DFT results

r2SCAN+rVV10 gives antipolar o-ZrO$_{2}$ (Pbca) with 3.12% Ca cation substitution compensated by 1.56% vacancies on the O sublattice (epitaxial constraint: polar phase (111), biaxial strain 0%, orientation of lowest energy for this phase, 1 SQS, Zr$_{31}$CaO$_{63}$) a mean Bader charge of Ca of 1.58 e, a mean Bader charge of Zr of 2.69 e and a mean Bader charge of O of -1.35 e.